{"compound": "Sr3Mg2Cu2Sb4", "space_group": "P-3m1", "method": "r2SCAN+rVV10", "formation energy [eV/atom]": -0.9}
{"compound": "C12H22B12Cl12N4", "space_group": "P-1", "method": "r2SCAN+rVV10", "formation energy [eV/atom]": -0.5}
{"compound": "C7H9Cl3GaN", "space_group": "P-1", "method": "r2SCAN+rVV10", "formation energy [eV/atom]": -0.4}
{"compound": "Ca2Pd4Ge3Sb", "space_group": "P-4m2", "method": "r2SCAN meta-GGA", "formation energy [eV/atom]": -0.7}
{"compound": "Cs2InAlCl6", "space_group": "Fm-3m", "method": "r2SCAN+rVV10", "formation energy [eV/atom]": -1.9}
{"compound": "L12 Ni3Ge", "experiment": "formation enthalpy = -117 kJ/mol", "method": "r2SCAN meta-GGA", "formation energy [eV/atom]": -0.2}
{"compound": "CaMgIn", "space_group": "P63/mmc", "method": "r2SCAN meta-GGA", "formation energy [eV/atom]": -0.4}
{"compound": "RbLiPuCl6", "space_group": "P-31c", "method": "r2SCAN+rVV10", "formation energy [eV/atom]": -2.2}
{"compound": "Ti3IrN", "space_group": "Pm-3m", "method": "r2SCAN meta-GGA", "formation energy [eV/atom]": -1.2}
{"compound": "Mg2ScTaO6", "space_group": "R3", "method": "r2SCAN meta-GGA", "formation energy [eV/atom]": -3.3}
{"compound": "BaRhZn3", "space_group": "C2/m", "method": "r2SCAN meta-GGA", "formation energy [eV/atom]": -0.3}
{"compound": "Ta4WIr5", "space_group": "P4/mmm", "method": "r2SCAN meta-GGA", "formation energy [eV/atom]": -0.6}
{"compound": "SrNiGe2", "space_group": "R-3m", "method": "r2SCAN meta-GGA", "formation energy [eV/atom]": -0.5}
{"compound": "BaSc2Ni9", "space_group": "R-3m", "method": "r2SCAN meta-GGA", "formation energy [eV/atom]": -0.2}
{"compound": "In5Bi2", "space_group": "C2/m", "method": "r2SCAN+rVV10", "formation energy [eV/atom]": 0.0}
{"compound": "TaNb4Al", "space_group": "C2/m", "method": "r2SCAN meta-GGA", "formation energy [eV/atom]": -0.1}
{"compound": "Ti2Ga2Al", "space_group": "P4/m", "method": "r2SCAN meta-GGA", "formation energy [eV/atom]": -0.5}
{"compound": "Rb3Ag2F9", "space_group": "P-3m1", "method": "r2SCAN meta-GGA", "formation energy [eV/atom]": -2.0}
{"compound": "KNaPaCl6", "space_group": "P-31c", "method": "r2SCAN+rVV10", "formation energy [eV/atom]": -2.3}
{"compound": "Sr3Pt4In2", "space_group": "C2/m", "method": "r2SCAN meta-GGA", "formation energy [eV/atom]": -0.9}
{"compound": "AuS", "space_group": "C2/m", "method": "r2SCAN+rVV10", "formation energy [eV/atom]": -0.1}
{"compound": "Sc3PdN", "space_group": "Cmcm", "method": "r2SCAN meta-GGA", "formation energy [eV/atom]": -1.2}
{"compound": "Sr3Ag2Au", "space_group": "Cmmm", "method": "r2SCAN meta-GGA", "formation energy [eV/atom]": -0.4}
{"compound": "CrIrI6", "space_group": "C2", "method": "r2SCAN+U+rVV10", "formation energy [eV/atom]": -0.4}